Simulation summary

Task: estimate the DFT (r2SCAN) result for Cd on In's site next to Sn on In's site in zinc-blende InP (space group F-43m) (charge 0, atom: P with 1 Sn at 2.50 Å, 2 In at 2.57 Å and 1 Cd at 2.58 Å, 2.5 Å from the defect).
Answer: Bader charge of P (ground state) -0.81 e and change in the Bader charge of P (from the perfect crystal) 0.01 e

Q: What does RPBE on rescaled r2SCAN geometries give for P trapped at a vacancy in Pt (space group Fm-3m) (P next to 8 Pt) (remark: not checked against measurements; run without spin, though r2SCAN would give the crystal moments)?
A: The binding energy of interstitial P to the vacancy (positive if they attract, without zero-point energy) is 1.00 eV and the binding energy of interstitial P to the vacancy (positive if they attract, with zero-point energy from r2SCAN) is 1.04 eV.

Q: What does r2SCAN on HSE06 geometries give for a molybdenum–aluminum defect pair (Mo_{In}–Al_{In}) in bixbyite In2O3 (space group Ia-3, No. 206) (charge +1, spin 1, on the In site with 6 O at a mean 2.18 Å and the In site with 6 O at a mean 2.19 Å, about C1 symmetry, nucleus: In with 6 O at 2.11 to 2.28 Å, 3.37 Å from the atom with the most spin) (remark: the isotropic part lacks core polarization)?
A: The isotropic ¹¹⁵In hyperfine coupling a is 89.2 MHz and the axial ¹¹⁵In hyperfine coupling b (A∥ = a + 2b) is 1.08 MHz.

Q: What does binary-encounter-Bethe (BEB) theory on Hartree-Fock orbitals with an ωB97M-V threshold give for gaseous BCl3(AsH3) (name: (arsine)trichloroboron) (remark: this method missed its lab check)?
A: The peak total electron-impact ionization cross section is 15.8 Å².